First-principles data

Calculations on WMoNi6 [Pmm2] with DFT (r2SCAN) yield an average Bader charge of W of 0.84 e, an average Bader charge of Mo of 0.80 e and an average Bader charge of Ni of -0.27 e.
With DFT (r2SCAN), we obtain for Zr3GaP [Cmcm] an average Bader charge of Zr of 1.26 e, an average Bader charge of Ga of -1.70 e and an average Bader charge of P of -2.08 e.
Calculations on KAgHg2Cl6 [C2/c] with r²SCAN+rVV10 yield an average Bader charge of K of 0.87 e, an average Bader charge of Ag of 0.60 e, an average Bader charge of Hg of 0.90 e and an average Bader charge of Cl of -0.55 e.
Calculations on Ce3PrNd2N6 [C2/m] with DFT (r2SCAN) yield an average Bader charge of Ce of 1.84 e, an average Bader charge of Pr of 1.73 e, an average Bader charge of Nd of 1.74 e and an average Bader charge of N of -1.79 e.
Calculations on KTl2InBr4 [P2/m] with r²SCAN+rVV10 yield an average Bader charge of K of 0.84 e, an average Bader charge of Tl of 0.67 e, an average Bader charge of In of 0.72 e and an average Bader charge of Br of -0.72 e.
With DFT (r2SCAN), we obtain for Ni4ZnIn [C2/m] an average Bader charge of Ni of -0.17 e, an average Bader charge of Zn of 0.23 e and an average Bader charge of In of 0.45 e.
Calculations on Y2ZrNbN4 [P2/m] with DFT (r2SCAN) yield an average Bader charge of Y of 1.82 e, an average Bader charge of Zr of 2.11 e, an average Bader charge of Nb of 1.90 e and an average Bader charge of N of -1.91 e.
Calculations on Ni2MnTe3 [C2/m] with DFT (r2SCAN) yield an average Bader charge of Ni of 0.04 e, an average Bader charge of Mn of 0.88 e and an average Bader charge of Te of -0.32 e.
Calculations on KPuO4 [C2/c] with r²SCAN+U yield an average Bader charge of K of 0.89 e, an average Bader charge of Pu of 2.79 e and an average Bader charge of O of -0.92 e.
With DFT (r2SCAN), we obtain for La5Ni6Al11 [Cmmm] an average Bader charge of La of 1.27 e, an average Bader charge of Ni of -1.92 e and an average Bader charge of Al of 0.47 e.
With DFT (r2SCAN), we obtain for Rb2AgPdF6 [Fm-3m] an average Bader charge of Rb of 0.92 e, an average Bader charge of Ag of 1.00 e, an average Bader charge of Pd of 1.44 e and an average Bader charge of F of -0.71 e.
With DFT (r2SCAN), we obtain for Ba3Cr2S6 [R-3c] an average Bader charge of Ba of 1.48 e, an average Bader charge of Cr of 1.40 e and an average Bader charge of S of -1.21 e.
With r²SCAN+U, we obtain for Tl3Mg2NiF9 [P-3m1] an average Bader charge of Tl of 0.88 e, an average Bader charge of Mg of 1.80 e, an average Bader charge of Ni of 1.50 e and an average Bader charge of F of -0.86 e.
Calculations on FrCo(SO4)2 [P-1] with r²SCAN+U yield an average Bader charge of Fr of 0.95 e, an average Bader charge of Co of 1.90 e, an average Bader charge of S of 4.10 e and an average Bader charge of O of -1.38 e.
Calculations on C8H14N2O9Sr [C2/c] with r²SCAN+rVV10 yield an average Bader charge of Sr of 1.71 e, an average Bader charge of C of 0.99 e, an average Bader charge of O of -1.28 e, an average Bader charge of N of -1.31 e and an average Bader charge of H of 0.32 e.
With DFT (r2SCAN), we obtain for CuCoTiS4 [Imma] an average Bader charge of Cu of 0.61 e, an average Bader charge of Co of 0.84 e, an average Bader charge of Ti of 1.86 e and an average Bader charge of S of -0.83 e.
Calculations on Pd2Pt9Au [P4/mmm] with DFT (r2SCAN) yield an average Bader charge of Pd of 0.19 e, an average Bader charge of Pt of -0.05 e and an average Bader charge of Au of 0.06 e.
Calculations on C14H11ClN2OS [P-1] with r²SCAN+rVV10 yield an average Bader charge of C of 0.17 e, an average Bader charge of H of 0.15 e, an average Bader charge of O of -1.21 e, an average Bader charge of N of -1.32 e, an average Bader charge of S of -0.02 e and an average Bader charge of Cl of -0.23 e.
Calculations on SrRhNpO6 [P-31c] with DFT (r2SCAN) yield an average Bader charge of Sr of 1.70 e, an average Bader charge of Rh of 1.45 e, an average Bader charge of Np of 2.84 e and an average Bader charge of O of -1.00 e.
With DFT (r2SCAN), we obtain for Mg8In3Bi2 [Cmmm] an average Bader charge of Mg of 1.44 e, an average Bader charge of In of -2.24 e and an average Bader charge of Bi of -2.38 e.
Calculations on LiCaPuF8 [C2] with r²SCAN+U yield an average Bader charge of Li of 0.93 e, an average Bader charge of Ca of 1.71 e, an average Bader charge of Pu of 3.02 e and an average Bader charge of F of -0.71 e.
With DFT (r2SCAN), we obtain for Li2MnS2 [Ibam] an average Bader charge of Li of 0.90 e, an average Bader charge of Mn of 1.09 e and an average Bader charge of S of -1.44 e.
With DFT (r2SCAN), we obtain for Ag6Sn [R-3m] an average Bader charge of Ag of -0.04 e and an average Bader charge of Sn of 0.27 e.
With DFT (r2SCAN), we obtain for Ba4PtIn [P21/m] an average Bader charge of Ba of 0.97 e, an average Bader charge of Pt of -1.89 e and an average Bader charge of In of -1.97 e.
With DFT (r2SCAN), we obtain for RbNbO(P2O7) [P21/c] an average Bader charge of Rb of 0.92 e, an average Bader charge of Nb of 2.91 e, an average Bader charge of P of 3.90 e and an average Bader charge of O of -1.45 e.
With r²SCAN+rVV10, we obtain for C18H16O5S [P-1] an average Bader charge of C of 0.19 e, an average Bader charge of H of 0.08 e, an average Bader charge of O of -1.22 e and an average Bader charge of S of 1.32 e.
With r²SCAN+rVV10, we obtain for neodymium monoantimonide [P4/mmm] an average Bader charge of Nd of 1.29 e and an average Bader charge of Sb of -1.29 e.
Calculations on Sr5Ni2Bi [I4/mcm] with DFT (r2SCAN) yield an average Bader charge of Sr of 1.15 e, an average Bader charge of Ni of -1.79 e and an average Bader charge of Bi of -2.20 e.
With DFT (r2SCAN), we obtain for CoAuSe4 [P2/m] an average Bader charge of Co of 0.58 e, an average Bader charge of Au of 0.16 e and an average Bader charge of Se of -0.18 e.
Calculations on Nb3Ni4As4 [Pm] with DFT (r2SCAN) yield an average Bader charge of Nb of 1.18 e, an average Bader charge of Ni of -0.14 e and an average Bader charge of As of -0.74 e.
Calculations on Rb2PrPmSe4 [P2/m] with r²SCAN+rVV10 yield an average Bader charge of Rb of 0.79 e, an average Bader charge of Pr of 1.90 e, an average Bader charge of Pm of 1.89 e and an average Bader charge of Se of -1.34 e.
Calculations on Sr3O2(SO4) [Cmc21] with DFT (r2SCAN) yield an average Bader charge of Sr of 1.59 e, an average Bader charge of S of 4.05 e and an average Bader charge of O of -1.47 e.